DFT results

compound; system; functional; remark; quadrupole coupling C_Q of ⁶⁷Zn [MHz]
amorphous InGaZnO4 (cooled at 3 K/ps); Zn atom (bonded to 4 O at 1.95 to 2.06 Å), defect-free, quenched sample 7; r2SCAN with semicore states; "such values missed their lab check; a learned potential made the glass"; 29.4